Task: estimate the G0W0@ωB97X-D3(BJ)//ωB97X-D3(BJ) result for gaseous RuMeF (name: fluoro(methyl)ruthenium) (remark: not checked against measurements).
Answer: binding energy of occupied level 1 (counted from the highest, with levels of like energy grouped) 9.1 eV, binding energy of occupied level 2 (counted from the highest, with levels of like energy grouped) 9.6 eV, binding energy of occupied level 3 (counted from the highest, with levels of like energy grouped) 10.3 eV, binding energy of occupied level 4 (counted from the highest, with levels of like energy grouped) 10.8 eV, binding energy of occupied level 5 (counted from the highest, with levels of like energy grouped) 11.2 eV and binding energy of occupied level 6 (counted from the highest, with levels of like energy grouped) 11.6 eV

Task: estimate the r2SCAN result for one impact of a neutral 50 eV Ar atom on rearranged a-Si3N4 + F + NH system (incident at 55° from the normal, on a line that passes 0.90 Å from H 0.7 Å above the top and 0.89 Å from N at the top, slab at 0 K) (remark: not checked against measurements; one trajectory, not a mean; a learned potential made the glass).
Answer: lasting energy change (of the relaxed slab and whatever left it, at rest, over the untouched slab and the free projectile) 6.52 eV

Task: estimate the ωB97X-D3(BJ) result for the transition state of the gas-phase ligand exchange SiH3N(CH3)2 + BBr3 → SiH2BrN(CH3)2 + BHBr2 (singlet path).
Answer: Si-H distance (breaking bond) 1.92 Å, Si-H Mayer bond order (breaking bond) 0.26, B-Br distance (breaking bond) 2.06 Å, B-Br Mayer bond order (breaking bond) 0.91, Si-Br distance (forming bond) 2.63 Å and Si-Br Mayer bond order (forming bond) 0.46

Q: What does r2SCAN ΔSCF on r2SCAN+rVV10 geometries give for an F atom (in F5W; bonded to W) of the adsorbed product of the step O-H* + WF6 → O-WF5* + HF on hydroxylated w-ZnO(10-10), 3.0 OH_t + 3.0 OH_b + 3.0 H2O per nm² (surface concentration Γ = 0.75 nm⁻²) (remark: not checked against measurements; the product may have lower forms)?
A: The initial-state part of the F 1s shift (relative to F bonded to W in gaseous WF6) is -2.52 eV.

Task: estimate the r2SCAN result for a defect pair of lanthanum on the zirconium site and a vacant oxygen site in ordered Hf0.5Zr0.5O2 (Pc) (at an O site coordinated by 1 Hf and 2 Zr (mean distance 2.11 Å), magnetic moment 0 μB in charge state +1 and 1 μB in charge state 0).
Answer: mass-weighted displacement ΔQ between the charge states (+1/0) 2.91 amu^½ Å and largest displacement of an atom between the charge states (+1/0) 0.28 Å

Task: estimate the dielectric-dependent range-separated hybrid r2SCAN result for an adatom of N on free-standing monolayer WSi2N4 (remark: a charge is only barely stable).
Answer: most stable charge with Fermi level in mid gap -1 e, highest stable charge 1 e and lowest stable charge -2 e

Q: What does rev-vdW-DF2 give for the surface dissociation step SiClI2* + * → SiClI* + I* on Si/Ti-terminated Ti5Si3(0001) (remark: not checked against measurements; the program warned about an electronic state)?
A: The reaction energy (each species adsorbed separately) is -1.47 eV.

Task: estimate the HSE06 on r2SCAN geometries result for an O atom (bonded to 2 In, 1 Ga and 1 Zn; 2.82 Å from the defect) at an O vacancy holding one H (charge -1; as H on metal; the missing O was bonded to 2 In and 2 Zn; nearest metals Zn at 1.7 Å, Zn at 1.9 Å, In at 2.4 Å, Zn at 2.5 Å and Ga at 3.2 Å) in amorphous mixed oxide of indium, gallium and zinc in the atomic proportions 3:1:1 (remark: such values missed their lab check; a learned potential made the glass; it may ionize in a larger cell; metals trap two of the electrons, and in HSE06 such forms are almost never as stable as charge +1; includes a lasting rearrangement of the glass).
Answer: quadrupole coupling C_Q of ¹⁷O -2.73 MHz

Task: estimate the HSE06 result for H interstitial in an amorphous In-La mixed oxide (In:La = 5:1 by moles of metal) (remark: a learned potential made the glass; not checked against measurements; a larger cell would probably lower r2SCAN's barrier at some sites).
Answer: standard deviation over sites of the lowest single-hop barrier (charge -1, from H on metal to a hydroxyl) 0.40 eV

Q: What does ωB97M-V/C-PCM//B3LYP-D4 give for the aqueous cleavage of the Ti-N bond of Ti(OOH)(OH)2-NHTi(OH)3 (a cluster model of titanium nitride in peroxide) by water (3 further explicit waters, in pure water, hydrolysis) (remark: this method missed its lab check; the metal has fewer neighbors than in many solids, so may react far more easily than its film; the metal may hold too few waters; ωB97M-V's barriers on metals are below measured ones; forms with a further bridge, which can be much lower, were left out)?
A: The Gibbs energy barrier at 25 °C (largest rise from the reactants or any minimum reached first) is 23.8 kJ/mol and the log10 of the Eyring rate per bond in s⁻¹ (25 °C, in pure water) is 8.6.

Q: What does rev-vdW-DF2 give for the band of the Hf-F stretch of F bonded to two Hf (mixed with the antisymmetric Hf-F stretch of F bonded to three Hf; the higher in wavenumber of 2 such; 9 modes per cell) on fluorinated monoclinic HfO2(-111), with 18.3 F per nm² (1.3 nm² per periodic cell) (remark: such values missed their lab check in r2SCAN+rVV10)?
A: The harmonic wavenumber (intensity-weighted mean) is 530 cm-1.

Q: What does r2SCAN give for P-segregated Cu(111)/Ti(0001) coincidence interface (on the most compressed Cu site, 1 solute/0.66 nm², 4:3 surface cells, twisted by 30°, Ti strained by -0.6% and -0.6% in plane) (remark: not checked against measurements; an idealized interface, with no sites tried inside the Ti)?
A: The segregation energy from a substitutional site in bulk Cu (negative if bound) is -0.13 eV.